DFT results

Within DFT (PBEsol), ThOs2Si2 (space group I4/mmm) is found to have a formation energy of -0.78 eV per atom.

Within DFT (r2SCAN), GdCuO3 (space group R-3c) is found to have a formation energy of -2.20 eV per atom.